{"formula": "Pa2H5", "sg": "Ibam, no. 72", "xc": "r2SCAN", "electrons per atom (filled shells, Pa 6d)": 2.8, "band centre from the Fermi level (filled shells, Pa 6d) [eV]": -3.78, "electrons per atom (filled shells, Pa 5f)": 1.7, "band centre from the Fermi level (filled shells, Pa 5f) [eV]": -1.35, "electrons per atom (filled shells, H 1s)": 0.9, "band centre from the Fermi level (filled shells, H 1s) [eV]": -5.36}
{"formula": "Ti4CoNi", "sg": "P4/mmm, no. 123", "xc": "r2SCAN", "electrons per atom (filled shells, Ti 3d)": 3.0, "band centre from the Fermi level (filled shells, Ti 3d) [eV]": -1.53, "electrons per atom (filled shells, Co 3d)": 7.8, "band centre from the Fermi level (filled shells, Co 3d) [eV]": -2.38, "electrons per atom (filled shells, Ni 3d)": 8.8, "band centre from the Fermi level (filled shells, Ni 3d) [eV]": -2.50}
{"formula": "LaFeGa", "sg": "C2/m, no. 12", "xc": "r2SCAN", "electrons per atom (filled shells, Ga 4s)": 1.2, "band centre from the Fermi level (filled shells, Ga 4s) [eV]": -6.45, "electrons per atom (filled shells, Ga 4p)": 2.3, "band centre from the Fermi level (filled shells, Ga 4p) [eV]": -2.06}
{"formula": "Mn3Cr3V2O16", "sg": "P1", "xc": "r2SCAN+U", "electrons per atom (filled shells, O 2p)": 4.8, "band centre from the valence band top (filled shells, O 2p) [eV]": -3.66}
{"formula": "Na3PdIn3O8", "sg": "R-3m, no. 166", "xc": "r2SCAN", "electrons per atom (filled shells, O 2p)": 5.0, "band centre from the valence band top (filled shells, O 2p) [eV]": -2.11}
{"formula": "HoPd2Sn", "sg": "Fm-3m, no. 225", "xc": "r2SCAN", "electrons per atom (filled shells, Sn 5p)": 2.9, "band centre from the Fermi level (filled shells, Sn 5p) [eV]": -3.13}
{"formula": "YNi5", "sg": "P6/mmm, no. 191", "xc": "r2SCAN", "electrons per atom (filled shells, Y 4d)": 2.3, "band centre from the Fermi level (filled shells, Y 4d) [eV]": -2.83, "electrons per atom (filled shells, Ni 3d)": 8.8, "band centre from the Fermi level (filled shells, Ni 3d) [eV]": -1.99}
{"formula": "Fe2Pd6Cu", "sg": "Fmmm, no. 69", "xc": "r2SCAN", "electrons per atom (filled shells, Fe 3d)": 6.3, "band centre from the Fermi level (filled shells, Fe 3d) [eV]": -4.14, "electrons per atom (filled shells, Pd 4d)": 9.4, "band centre from the Fermi level (filled shells, Pd 4d) [eV]": -3.00, "electrons per atom (filled shells, Cu 3d)": 9.7, "band centre from the Fermi level (filled shells, Cu 3d) [eV]": -2.63}
{"formula": "TaCo2B3", "sg": "Pnma", "xc": "r2SCAN", "electrons per atom (filled shells, Ta 5d)": 3.9, "band centre from the Fermi level (filled shells, Ta 5d) [eV]": -4.25, "electrons per atom (filled shells, Co 3d)": 7.8, "band centre from the Fermi level (filled shells, Co 3d) [eV]": -2.50, "electrons per atom (filled shells, B 2p)": 2.6, "band centre from the Fermi level (filled shells, B 2p) [eV]": -5.39}
{"formula": "Rb2PaUO6", "sg": "P4/mmm, no. 123", "xc": "r2SCAN", "electrons per atom (filled shells, U 6d)": 1.6, "band centre from the valence band top (filled shells, U 6d) [eV]": -4.28, "electrons per atom (filled shells, U 5f)": 2.6, "band centre from the valence band top (filled shells, U 5f) [eV]": -1.94, "electrons per atom (filled shells, O 2p)": 4.7, "band centre from the valence band top (filled shells, O 2p) [eV]": -3.36}
{"formula": "Hf2FeZn", "sg": "P4/mmm, no. 123", "xc": "r2SCAN", "electrons per atom (filled shells, Hf 5d)": 3.3, "band centre from the Fermi level (filled shells, Hf 5d) [eV]": -2.16, "electrons per atom (filled shells, Fe 3d)": 6.9, "band centre from the Fermi level (filled shells, Fe 3d) [eV]": -1.78, "electrons per atom (filled shells, Zn 3d)": 9.9, "band centre from the Fermi level (filled shells, Zn 3d) [eV]": -7.34}
{"formula": "Na5TeO6", "sg": "C2/m", "xc": "r2SCAN", "electrons per atom (filled shells, Te 5s)": 0.7, "band centre from the Fermi level (filled shells, Te 5s) [eV]": -8.54, "electrons per atom (filled shells, Te 5p)": 1.2, "band centre from the Fermi level (filled shells, Te 5p) [eV]": -4.54, "electrons per atom (filled shells, O 2p)": 5.1, "band centre from the Fermi level (filled shells, O 2p) [eV]": -1.72}
{"formula": "Sr5Mg4Ga", "sg": "P4/mmm, no. 123", "xc": "r2SCAN", "electrons per atom (filled shells, Ga 4s)": 1.7, "band centre from the Fermi level (filled shells, Ga 4s) [eV]": -5.61, "electrons per atom (filled shells, Ga 4p)": 2.9, "band centre from the Fermi level (filled shells, Ga 4p) [eV]": -1.03}
{"formula": "Sr2Au4ZnSn3", "sg": "P-4m2, no. 115", "xc": "r2SCAN", "electrons per atom (filled shells, Au 5d)": 9.7, "band centre from the Fermi level (filled shells, Au 5d) [eV]": -4.99, "electrons per atom (filled shells, Zn 3d)": 10, "band centre from the Fermi level (filled shells, Zn 3d) [eV]": -7.52, "electrons per atom (filled shells, Sn 5s)": 1.6, "band centre from the Fermi level (filled shells, Sn 5s) [eV]": -7.60}
{"formula": "GaSnBiTe", "sg": "R3m, no. 160", "xc": "r2SCAN+rVV10", "electrons per atom (filled shells, Ga 4s)": 1.2, "band centre from the Fermi level (filled shells, Ga 4s) [eV]": -7.14, "electrons per atom (filled shells, Ga 4p)": 1.9, "electrons per atom (filled shells, Sn 5s)": 1.4, "band centre from the Fermi level (filled shells, Sn 5s) [eV]": -7.60, "electrons per atom (filled shells, Sn 5p)": 2.5}
{"formula": "Fe3Se4", "sg": "C2/m", "xc": "r2SCAN", "electrons per atom (filled shells, Fe 3d)": 6.5, "band centre from the Fermi level (filled shells, Fe 3d) [eV]": -3.26, "electrons per atom (filled shells, Se 4p)": 4.6, "band centre from the Fermi level (filled shells, Se 4p) [eV]": -3.47}